DFT results

At the PBEsol level, HfNiSi2 in Pmn21 (ε_biax = +0.75% in the (001) plane) shows a calculated bandgap energy of 0.00 eV.

At the revPBE level, MgPbSSe in R3m shows a ΔH_f of -0.85 eV/atom.